Simulation summary

The reaction MoOF4 → MoOF3* + F* at a full inhibitor layer of acetic acid (bound by AcOH + NH2* → C2H3O2* + NH3; 4.3 per nm²) on amorphous Si3N4 with 4.3 NH2 and 4.3 NH per nm² (1.16 nm² cell, gas at 10 Pa) was studied in transition-state theory on r2SCAN+rVV10 (remark: not checked against measurements; from a constrained structure, not a true saddle; its edge-sharing tetrahedra may be unusually reactive; one patch of a glass that a learned potential made; other bonds change too; the product can fall back, so it assumes a further step that takes 1 s; the slab has a lower form; the true top may be higher; with estimated vibrations), where its common logarithm of the net per-site reaction rate in s⁻¹ at 250 °C, competition from other reactions ignored equals 0.0, its common logarithm of the net per-site reaction rate in s⁻¹ at 400 °C, competition from other reactions ignored equals -2.3 and its common logarithm of the net per-site reaction rate in s⁻¹ at 550 °C, competition from other reactions ignored equals -4.2.
Within HSE06 hybrid DFT, O_i in amorphous InGaZnO$_{4}$ (at a site where it rests at charge 0 as a peroxide ion, with O bonded to Ga at 1.98 Å, Zn at 2.23 Å, In at 2.25 Å, and O bonded to Ga at 1.97 Å, Zn at 2.43 Å) (remark: a learned potential made the glass; not checked against measurements, and a related check on crystals missed; a single hole may be bound too weakly; one site in one model) is found to have an effective correlation energy U_eff of -0.24 eV.
dissociative electron attachment to gas-phase ReH$_{4}$ yielding H⁻ and ReH$_{3}$ was studied in r2SCAN-D4//ωB97X-D3(BJ) (remark: not checked against measurements; a ground state's spin is unsure), where its 0 K thermochemical limit for the reaction equals 2.18 eV.
cyclo[CH$_{2}$CHCHCHCHCH](ads) on Ir(211) was studied in optB88-vdW//rev-vdW-DF2 (remark: the same calculation in rev-vdW-DF2 missed its lab check), where its formation energy (reference species: CH$_{4}$(g), H$_{2}$(g)) equals 3.49 eV.